First-principles data

We ran MS1 on RuCoAl2 (Fm-3m) and found that its calculated electronic band gap is 0.00 eV.
We ran HISS+SOC on Cd2Zn4TeSSe4 (P1) and found that its calculated electronic band gap is 2.16 eV.
We ran rev-vdW-DF2 on MgNiTh<sub>2</sub>N<sub>4</sub> (Pmm2) and found that its calculated electronic band gap is 0.00 eV.
We ran DFT (r2SCAN) on Co<sub>2</sub>GaGe (Fm-3m) ((001)-plane biaxial strain: +1.5%) and found that its calculated electronic band gap is 0.00 eV.
When La<sub>2</sub>Ge<sub>2</sub>Te (R-3m) is calculated with HSEsol+SOC, the calculated electronic band gap is 0.00 eV.
We ran DFT (PBEsol) on ordered Mg<sub>0.5</sub>Hg<sub>0.5</sub>S (C2/m) (same cell size and shape as MgHgSe<sub>2</sub>) (remark: doubtful) and found that its calculated electronic band gap is 1.39 eV.
When CdV<sub>4</sub>GaC<sub>2</sub> (P-6m2) is calculated with r²SCAN+SOC, the calculated electronic band gap is 0.00 eV.
When ZrMo<sub>4</sub>VN<sub>6</sub> (R3) is calculated with HISS, the calculated electronic band gap is 0.00 eV.
When Pt<sub>2</sub>AgZn (Pmm2) is calculated with rSCAN, the calculated electronic band gap is 0.00 eV.
We ran CAM-B3LYP on BaCdO<sub>2</sub> (P3<sub>1</sub>21) and found that its calculated electronic band gap is 5.93 eV.
When Ga3Al3P2Sb4 (P3m1) (+1.5% uniaxial strain along [11-20], other dimensions held) is calculated with hybrid DFT (HSE06), the calculated electronic band gap is 0.16 eV.
We ran mTASK on BeZnSeTe (P3m1) (1 GPa) and found that its calculated electronic band gap is 2.80 eV.
When Na<sub>2</sub>TiTeO<sub>6</sub> (R3) is calculated with hybrid DFT (HSE06), the calculated electronic band gap is 4.48 eV.
When ilmenite-type ZnGeO<sub>3</sub> (R-3) is calculated with DFT (r2SCAN), the calculated electronic band gap is 3.19 eV.
We ran LDA (VWN) on Pb<sub>3</sub>Sn<sub>2</sub>S<sub>4</sub>Se (R3m) and found that its calculated electronic band gap is 0.00 eV.
We ran rev-vdW-DF2 on Zr<sub>3</sub>Ti<sub>3</sub>CoSe<sub>2</sub> (P-62m) and found that its calculated electronic band gap is 0.00 eV.